Calculated properties

r2SCAN+rVV10 predicts that rutile-type TiO2 with 1 Zr substituted for Ti per 8 formula units ((110) film at -2% biaxial strain, space group Imm2, the ideal rutile cell's axes a ≤ b) (remark: this method missed its lab check; for one orientation of the dopants; r2SCAN+rVV10 missed a lab check of how strain shifts anatase's soft mode; undoped rutile TiO2 comes out much too soft) has an ω_soft (E ∥ a) of 110 1/cm, a soft-mode frequency along the b axis of 110 1/cm, a soft-mode frequency along the c axis of 208 1/cm, a fractional soft-mode contribution to ε_ion along a of 0.15, a fractional soft-mode contribution to ε_ion along b of 0.15 and a soft-mode fraction of the ionic dielectric constant along c of 0.90.
r2SCAN+rVV10 gives a SrTiO3-based perovskite alloy with 2 La on the Sr sublattice and 2 Ga on the Ti sublattice per 8 formula units (one quasi-random cell, stress-free, space group Amm2, pseudocubic axes a ≤ b ≤ c) (remark: this method missed its lab check; functionals disagree on whether it's polar; the cell is polar, so this may be a frozen ferroelectric's response; its symmetry isn't settled; omits the quantum motion that keeps real SrTiO3 non-polar) an ω_soft (E ∥ a) of 19 1/cm, a soft-mode frequency along the b axis of 85 1/cm, a soft-mode frequency along the c axis of 85 1/cm, a fractional soft-mode contribution to ε_ion along a of 0.98, a fractional soft-mode contribution to ε_ion along b of 0.42 and a soft-mode fraction of the ionic dielectric constant along c of 0.42.
r2SCAN+rVV10 predicts that a periodic (110) heterostructure of rutile-structured TiO2 and SnO2 (3 and 1 cation planes in turn, stress-free, space group P1, the ideal rutile cell's axes a ≤ b) (remark: this method missed its lab check; the rutile cell can't hold a distortion that may lower it; the cell is polar, so this may be a frozen ferroelectric's response; undoped rutile TiO2 comes out much too soft) has an ω_soft (E ∥ a) of 194 1/cm, a soft-mode frequency along the b axis of 208 1/cm, a soft-mode frequency along the c axis of 36 1/cm, a fractional soft-mode contribution to ε_ion along a of 0.23, a fractional soft-mode contribution to ε_ion along b of 0.41 and a soft-mode fraction of the ionic dielectric constant along c of 0.41.
DFT-LDA gives rutile TiO2 with 2 Y for Ti and 1 O vacancy in 8 formula units (lowest arrangement found, (101) film clamped to the lattice of IrO2, space group P1, the ideal rutile cell's axes) (remark: the same calculation in r2SCAN+rVV10 missed its lab check; the rutile cell is partly reconstructed; the cell is polar, so this may be a frozen ferroelectric's response; r2SCAN+rVV10 missed a lab check of how strain shifts anatase's soft mode; undoped rutile TiO2 comes out much too soft) an ω_soft (E ∥ a) of 92 1/cm, a soft-mode frequency along the b axis of 92 1/cm, a soft-mode frequency along the c axis of 92 1/cm, a fractional soft-mode contribution to ε_ion along a of 0.10, a fractional soft-mode contribution to ε_ion along b of 0.08 and a soft-mode fraction of the ionic dielectric constant along c of 0.30.
r2SCAN+rVV10 gives Hf-site co-substituted SrHfO3 perovskite (1 Mg + 2 Ta, 8-f.u. cell) (lowest-energy configuration found, zero stress, space group P-1, pseudocubic axes with a ≤ b ≤ c) (remark: this method missed its lab check) an ω_soft (E ∥ a) of 187 1/cm, a soft-mode frequency along the b axis of 143 1/cm, a soft-mode frequency along the c axis of 141 1/cm, a fractional soft-mode contribution to ε_ion along a of 0.09, a fractional soft-mode contribution to ε_ion along b of 0.18 and a soft-mode fraction of the ionic dielectric constant along c of 0.15.
r2SCAN+rVV10 gives perovskite-phase CaTiO3 ((111) film clamped to the lattice of SrRuO3, space group Pc, pseudocubic axes a ≤ b ≤ c) (remark: this method missed its lab check; the cell is polar, so this may be a frozen ferroelectric's response; r2SCAN+rVV10 missed a lab check of how strain shifts anatase's soft mode) an ω_soft (E ∥ a) of 80 1/cm, a soft-mode frequency along the b axis of 80 1/cm, a soft-mode frequency along the c axis of 126 1/cm, a fractional soft-mode contribution to ε_ion along a of 0.27, a fractional soft-mode contribution to ε_ion along b of 0.27 and a soft-mode fraction of the ionic dielectric constant along c of 0.24.
r2SCAN+rVV10 predicts that anatase TiO2:Sr,Ta (1 Sr and 2 Ta at Ti sites, 16-formula-unit cell) (lowest in energy of the arrangements tried, cell shape and volume relaxed, space group C2, parent anatase cell axes with a ≤ b) (remark: this method missed its lab check) has an ω_soft (E ∥ a) of 235 1/cm, a soft-mode frequency along the b axis of 235 1/cm, a soft-mode frequency along the c axis of 231 1/cm, a fractional soft-mode contribution to ε_ion along a of 0.21, a fractional soft-mode contribution to ε_ion along b of 0.21 and a soft-mode fraction of the ionic dielectric constant along c of 0.13.
GGA-PBEsol predicts that perovskite-phase AgTaO3 (space group R-3c, zero stress, pseudocubic axes with a ≤ b ≤ c) (remark: the same calculation in r2SCAN+rVV10 missed its lab check; the soft mode is very sensitive to the pseudopotentials) has an ω_soft (E ∥ a) of 48 1/cm, a soft-mode frequency along the b axis of 48 1/cm, a soft-mode frequency along the c axis of 48 1/cm, a fractional soft-mode contribution to ε_ion along a of 0.23, a fractional soft-mode contribution to ε_ion along b of 0.23 and a soft-mode fraction of the ionic dielectric constant along c of 0.24.
GGA-PBEsol gives rutile TiO2 with 1 La for Ti and 1 V for Ti in 8 formula units (lowest arrangement found, stress-free, space group P1, the ideal rutile cell's axes a ≤ b) (remark: the same calculation in r2SCAN+rVV10 missed its lab check; the rutile cell is partly reconstructed; the cell is polar, so this may be a frozen ferroelectric's response; undoped rutile TiO2 comes out much too soft) an ω_soft (E ∥ a) of 246 1/cm, a soft-mode frequency along the b axis of 67 1/cm, a soft-mode frequency along the c axis of 101 1/cm, a fractional soft-mode contribution to ε_ion along a of 0.17, a fractional soft-mode contribution to ε_ion along b of 0.13 and a soft-mode fraction of the ionic dielectric constant along c of 0.32.
GGA-PBEsol predicts that perovskite-phase SrTiO3 ((111)-oriented film under -1% biaxial strain, space group P1, pseudocubic axes with a ≤ b ≤ c) (remark: the same calculation in r2SCAN+rVV10 missed its lab check; functionals disagree on whether it's polar; the soft mode is very sensitive to the pseudopotentials; the cell is polar, so this may be a frozen ferroelectric's response; its symmetry isn't settled; r2SCAN+rVV10 missed a lab check of how strain shifts anatase's soft mode; omits the quantum motion that keeps real SrTiO3 non-polar) has an ω_soft (E ∥ a) of 69 1/cm, a soft-mode frequency along the b axis of 69 1/cm, a soft-mode frequency along the c axis of 46 1/cm, a fractional soft-mode contribution to ε_ion along a of 0.45, a fractional soft-mode contribution to ε_ion along b of 0.48 and a soft-mode fraction of the ionic dielectric constant along c of 0.66.
r2SCAN+rVV10 predicts that rutile-type TiO2 ((001) film biaxially strained by -3%, space group P42/mnm, indexed on the ideal rutile cell with a ≤ b) (remark: this method missed its lab check; r2SCAN+rVV10 missed a lab check of how strain shifts anatase's soft mode; undoped rutile TiO2 comes out much too soft) has an ω_soft (E ∥ a) of 147 1/cm, a soft-mode frequency along the b axis of 147 1/cm, a soft-mode frequency along the c axis of 144 1/cm, a fractional soft-mode contribution to ε_ion along a of 0.95, a fractional soft-mode contribution to ε_ion along b of 0.95 and a soft-mode fraction of the ionic dielectric constant along c of 1.
GGA-PBEsol gives the Ba2ZrO4 member of the Ruddlesden-Popper homologous series (epitaxial (001) film at 0% misfit strain, P42/ncm symmetry, axes referred to the undistorted Ruddlesden-Popper cell, a ≤ b) (remark: the same calculation in r2SCAN+rVV10 missed its lab check; functionals give different space groups; r2SCAN+rVV10 missed a lab check of how strain shifts anatase's soft mode) an ω_soft (E ∥ a) of 95 1/cm, a soft-mode frequency along the b axis of 95 1/cm, a soft-mode frequency along the c axis of 153 1/cm, a fractional soft-mode contribution to ε_ion along a of 0.55, a fractional soft-mode contribution to ε_ion along b of 0.55 and a soft-mode fraction of the ionic dielectric constant along c of 0.48.
r2SCAN+rVV10 gives Zr-doped anatase TiO2 (2 Zr replacing Ti per 8 f.u.) (SG P-1, 1 SQS cell, unstressed, ideal-anatase axes a ≤ b) (remark: this method missed its lab check) an ω_soft (E ∥ a) of 119 1/cm, a soft-mode frequency along the b axis of 57 1/cm, a soft-mode frequency along the c axis of 306 1/cm, a fractional soft-mode contribution to ε_ion along a of 0.59, a fractional soft-mode contribution to ε_ion along b of 0.11 and a soft-mode fraction of the ionic dielectric constant along c of 0.46.
DFT-LDA gives a (001) superlattice of perovskite SrTiO3 and BaTiO3 (1 and 1 cation planes in turn, stress-free, space group Cm, pseudocubic axes a ≤ b) (remark: the same calculation in r2SCAN+rVV10 missed its lab check; the cell is polar, so this may be a frozen ferroelectric's response; omits the quantum motion that keeps real SrTiO3 non-polar) an ω_soft (E ∥ a) of 88 1/cm, a soft-mode frequency along the b axis of 88 1/cm, a soft-mode frequency along the c axis of 89 1/cm, a fractional soft-mode contribution to ε_ion along a of 0.41, a fractional soft-mode contribution to ε_ion along b of 0.41 and a soft-mode fraction of the ionic dielectric constant along c of 0.74.
r2SCAN+rVV10 predicts that rutile-type TiO2 ((001)-oriented film at 50% of the full misfit strain on IrO2, P42/mnm symmetry, axes of the ideal rutile cell, a ≤ b) (remark: this method missed its lab check; r2SCAN+rVV10 missed a lab check of how strain shifts anatase's soft mode; undoped rutile TiO2 comes out much too soft) has an ω_soft (E ∥ a) of 134 1/cm, a soft-mode frequency along the b axis of 134 1/cm, a soft-mode frequency along the c axis of 128 1/cm, a fractional soft-mode contribution to ε_ion along a of 0.97, a fractional soft-mode contribution to ε_ion along b of 0.97 and a soft-mode fraction of the ionic dielectric constant along c of 1.
GGA-PBEsol gives a rutile cell of 8 TiO2 formula units with 1 Ti replaced with Mg and 1 O atom removed (film orientation: (110), biaxial strain: 0%, space group: Cm, configuration: lowest in energy found, axes: ideal rutile cell with a ≤ b) (remark: the same calculation in r2SCAN+rVV10 missed its lab check; for one orientation of the dopants; the cell is polar, so this may be a frozen ferroelectric's response; r2SCAN+rVV10 missed a lab check of how strain shifts anatase's soft mode; undoped rutile TiO2 comes out much too soft) an ω_soft (E ∥ a) of 32 1/cm, a soft-mode frequency along the b axis of 32 1/cm, a soft-mode frequency along the c axis of 88 1/cm, a fractional soft-mode contribution to ε_ion along a of 0.22, a fractional soft-mode contribution to ε_ion along b of 0.22 and a soft-mode fraction of the ionic dielectric constant along c of 0.29.